Calculated properties

PBEsol+SOC run on MnInGaTe4 [I-4, no. 82], at the lattice parameters of MgInGaTe4 finished: total magnetic moment per atom = 0.71 μB/atom